Within rev-vdW-DF2//r2SCAN+rVV10, a neutral Sn atom on Si's site in H-terminated Si(001)-(2×1) slab with both in-plane lattice constants changed by −3.0% (lateral cell size 2.22 nm²) (remark: r2SCAN+rVV10 missed its lab check) is found to have a segregation energy from the ninth atomic layer to the top atomic layer (negative if favourable) of -0.28 eV, a segregation energy from the ninth atomic layer to the second atomic layer (negative if favourable) of -0.19 eV, a segregation energy from the ninth atomic layer to the third atomic layer (between the dimer rows) (negative if favourable) of -0.22 eV, a segregation energy from the ninth atomic layer to the third atomic layer (under a dimer row) (negative if favourable) of 0.00 eV, a segregation energy from the ninth atomic layer to the fourth atomic layer (between the dimer rows) (negative if favourable) of -0.20 eV and a segregation energy from the ninth atomic layer to the fourth atomic layer (under a dimer row) (negative if favourable) of 0.13 eV.